DFT results

## CaCu3Al2Os2O12 (Pn-3)
r2SCAN+U results
net magnetization: 0.15 μ_B/atom